Computed values

## cubic yttria [Ia-3], Se at the O position
HSE06 results
remark: an unsure finite-size correction; the carriers may be the host's own; a charge may not be stable; the host's gap may be too narrow
(+6/+4) transition level above the valence band: 0.71 eV
(+6/+4) transition level below the conduction band: 4.94 eV

## aluminum nitride, B at an interstitial site, direction-averaged, defect charge +3, carrier-phonon scattering not included
HSE06 (partly with r²SCAN force constants) + T-matrix and Boltzmann transport results
remark: the same calculation in r2SCAN missed its lab check on dopants that give free carriers; the defect's scattering is probably a little low; from a small supercell, whose images affect the defect strongly
defect density threshold for 10% suppression of κ_ph at T = 300 K: 3.5e+18 cm^-3
defect density threshold for 50% suppression of κ_ph at T = 300 K: 5.1e+19 cm^-3

## gas-phase reaction In(iPr)3 → InH(iPr)2 + propene
r²SCAN-D4//PBE0-D3(BJ) results
remark: not checked against measurements
single-step enthalpy barrier at 298 K: 118.7 kJ/mol

## monoclinic (P21/c) HfO2 with Y on 6.25% of the cation sites, compensating vacancies on 1.56% of the O sites and uncompensated vacancies on 3.12% of the O sites, stress-free, one quasi-random Hf30Y2O61 cell
r²SCAN+rVV10 results
remark: not checked against measurements; an electronic state is unsure
relative energy with respect to the ferroelectric Pca2_1 phase: -22.6 meV per formula unit

## nitrogen dangling bond (two silicon neighbors) with added hydrogen close to the interface between Si2N2O and (001) silicon, within non-crystalline Si2N2O, 0.4 Å from interface no. 1
r2SCAN results
remark: one site in one model; this method missed its lab check
N–H interatomic distance, q = 0: 1.016 angstrom
N-H stretch harmonic vibrational frequency in the 0 charge state: 3451 cm^-1
anharmonic N-H stretch wavenumber, charge state 0: 3281 cm^-1
N-D stretch frequency in the harmonic approximation, charge state 0: 2522 cm^-1
N-D local vibrational mode (LVM) frequency with anharmonic correction, charge state 0: 2431 cm^-1

## H-covered Si(001)-2×1, strained by −1.5% in its plane, reaction H* + H* → H2(g) (recombinative desorption) at the two atoms of one dimer (Si-H and Si-H), 2.29 nm² cell
ωB97M-V//r²SCAN+rVV10 with a CCSD(T) cluster correction results
remark: r2SCAN+rVV10 missed its lab check on barriers
forward activation energy: 2.94 eV
reverse activation energy from the adsorbed products: 0.72 eV

## bond scission in adsorbed N(CH3)2 yielding CH3NCH2* + H* on the Si/Ti-terminated (131) plane of the C54 polymorph of TiSi2 (Miller indices for a < b < c)
rev-vdW-DF2 results
r(C···H) of the scissile bond in the transition structure: 1.64 angstrom
absolute value of the transition-state imaginary frequency, frozen slab: 818 cm^-1
net charge on the adsorbate at the saddle point (Bader partitioning): -1.35 e
zero-point energy correction to the forward activation energy: -0.16 eV

## gaseous Rh(OAc)3⁻, doublet, anion of: tris(acetato)rhodium
ωB97X-D3(BJ) results
stockholder (Hirshfeld) charge on Rh: 0.48 e
least positive Hirshfeld charge on one acetato ligand: -0.52 e
most positive Hirshfeld charge on one acetato ligand: -0.43 e
Hirshfeld spin population on the Rh atom: 0.90
lowest Hirshfeld spin population on one acetato ligand: 0.01
highest Hirshfeld spin population on one acetato ligand: 0.04

## clean (100)-oriented TiN surface, HfCl4 adsorbed on a full inhibitor layer of 3-hexyne (bound by hexyne → C6H9* + ½ H2; 2.8 per nm²), surface cell area 1.78 nm²
optB88-vdW//r²SCAN+rVV10 results
remark: not checked against measurements; its electronic state is in doubt
non-dissociative adsorption energy (negative if bound): -0.55 eV

## bare Cu(111) versus amorphous SiO2 with 4.1 OH per nm², initial uptake of tetrakis(dimethylamido)hafnium after the inhibitor pivalic acid (100 Pa; a full layer wherever it stays), precursor at 10 Pa
transition-state theory on optB88-vdW//r²SCAN+rVV10 (no better than guessing on published processes) results
remark: r2SCAN+rVV10 missed its lab check on sticking probabilities; first steps on ideal surfaces, not a film's selectivity; one patch of a glass that a learned potential made; the slab has a lower form; this approach missed its lab check on selectivity; uptake on Cu(111) is rough; uptake on SiO2 may be too high
log10 uptake rate on Cu(111) minus log10 uptake rate on SiO2 at 250 °C: -12.0

## model native oxide of W: a-WO3, 4.1 OH nm⁻², reaction RuCp2 → C10H9Ru* + H* (by C-H scission; RuCp2 = bis(cyclopentadienyl)ruthenium), surface cell area 1.46 nm²
optB88-vdW//r²SCAN+rVV10 results
remark: r2SCAN+rVV10 missed its lab check on barriers; one patch of a glass that a learned potential made
activation barrier from the adsorbed state: 1.64 eV
apparent barrier (transition state vs. separated reactants): 0.51 eV

## amorphous MoO3 with 4.1 OH per nm² (a model of molybdenum's native oxide), pyridine adsorbed, 1.46 nm² cell
transition-state theory on optB88-vdW//r²SCAN+rVV10 results
remark: not checked against measurements; one patch of a glass that a learned potential made
Arrhenius activation energy of molecular desorption at 250 °C: 0.85 eV
log10[k_des,mol (s⁻¹)] at 150 °C: 7.3
log10[k_des,mol (s⁻¹)] at 250 °C: 9.2
log10[k_des,mol (s⁻¹)] at 350 °C: 10.6
log10[k_des,mol (s⁻¹)] at 450 °C: 11.5

## oxygen vacancy in amorphous indium–gallium–zinc oxide (In:Ga:Zn atomic ratio 3:1:1), E_F = E_CBM, μ = ½E(O2)
r2SCAN results
remark: a learned potential made the glass; not checked against measurements
standard deviation across samples of the minimum formation energy plus long-range diffusion barrier, charge +2: 0.22 eV

## (CH3)3CNH2/Rh(111)
optB88-vdW//rev-vdW-DF2 results
remark: the same calculation in rev-vdW-DF2 missed its lab check on binding energies
Gibbs free energy change on adsorption (harmonic) at 200 °C and 10 Pa: -0.21 eV
Gibbs free energy change on adsorption (harmonic) at 300 °C and 10 Pa: 0.05 eV
Gibbs free energy change on adsorption (harmonic) at 400 °C and 10 Pa: 0.30 eV

## clean W(110), (cyclopentadienyl)tris(dimethylamido)hafnium adsorbed on a full inhibitor layer of 1,3-dimethylimidazol-2-ylidene (bound by IMe → C5H7N2* + ½ H2; 3.4 per nm²), surface cell area 1.48 nm²
optB88-vdW//r²SCAN+rVV10 results
remark: not checked against measurements
non-dissociative adsorption energy (negative if bound): -1.01 eV

## F–Hf pair (neutral atoms, isolated), lowest-energy electronic state found
scalar-relativistic r²SCAN results
gap from the lowest to the next electron configuration found with the atoms 0.4 Å apart: 0.45 eV
gap from the lowest to the next electron configuration found with the atoms 0.45 Å apart: 0.57 eV
gap from the lowest to the next electron configuration found with the atoms 0.7 Å apart: 0.24 eV
gap from the lowest to the next electron configuration found with the atoms 0.8 Å apart: 0.74 eV
gap from the lowest to the next electron configuration found with the atoms 0.9 Å apart: 0.69 eV
gap from the lowest to the next electron configuration found with the atoms 1 Å apart: 0.20 eV